Calculated properties

DFT-HSE06 predicts that oxygen interstitial (O_i) in a-In-Ga-Zn-O with In:Ga:Zn = 2:3:1 (at a site where it rests at charge 0 as a peroxide ion, with O bonded to Ga at 1.94 Å, In at 2.25 Å, Ga at 2.29 Å, and O bonded to In at 2.21 Å, In at 2.35 Å) (remark: a learned potential made the glass; not checked against measurements, and a related check on crystals missed; one site in one model) has a trap level E_t − E_v (-2/0) of 1.45 eV.

DFT-HSE06 gives a vacancy on the O sublattice neighboring Al on the Zr site in baddeleyite (ZrO2) (ground-state structure at each charge state q) (remark: its two charges lie on unlike sites or axes; not checked against measurements) a trap level E_t − E_v (-1/0) of 4.56 eV, a pressure coefficient of ε(0/-1) − E_V of -9 meV/GPa and a pressure derivative of the (0/-1) level depth below the conduction-band minimum of 6 meV/GPa.

DFT-HSE06 gives a vacancy of N in wurtzite AlN (P63mc) (in its lowest form at each charge) (remark: the spin is unsure; not checked against measurements) a trap level E_t − E_v (-1/0) of 4.77 eV, a pressure coefficient of ε(0/-1) − E_V of 10 meV/GPa and a pressure derivative of the (0/-1) level depth below the conduction-band minimum of 33 meV/GPa.

HISS gives C on the N site in β-Si3N4 (P6_3/m) (N site with 3 Si ligands, mean bond length 1.73 Å, net spin moment 0 μB when the charge is +1 and 1 μB when it is 0) (remark: this method missed its lab check) a trap level E_t − E_v (0/+1) of 1.41 eV and a trap depth E_c − E_t (0/+1) of 5.22 eV.

HISS gives Cl on the C site in 4H-SiC (C_h site, net magnetic moment 1 μB when the charge is +2 and 0 μB when it is +1) (remark: the spin is unsure; this method missed its lab check) a trap level E_t − E_v (+1/+2) of 2.62 eV and a trap depth E_c − E_t (+1/+2) of 1.06 eV.

rev-vdW-DF2 predicts that h-BN (monolayer, free-standing), defect: CO_N (remark: such values missed their lab check) has a trap level E_t − E_v (0/+1) of -0.24 eV, a vacuum-aligned ε(+1/0) of -6.21 eV, a trap level E_t − E_v (-1/0) of 2.35 eV and a vacuum-aligned ε(0/-1) of -3.62 eV.

DD-PBE0 on r2SCAN geometries predicts that an extra Ag atom in hydrogenated amorphous silicon, with 10% H (mean over cells' lowest sites) (remark: not checked against measurements; a learned potential made the glass) has a trap level E_t − E_v (-1/+1) of 0.71 eV.

DD-RSH-CAM gives the B interstitial in α-quartz SiO2 (remark: a lower state may be missing; the host's gap may be too wide; this method missed its lab check) a trap level E_t − E_v (+1/+3) of 4.57 eV, a trap depth E_c − E_t (+1/+3) of 6.35 eV, a trap level E_t − E_v (-1/+1) of 7.13 eV, a trap depth E_c − E_t (-1/+1) of 3.80 eV, a trap level E_t − E_v (-2/-1) of 9.62 eV and a trap depth E_c − E_t (-2/-1) of 1.30 eV.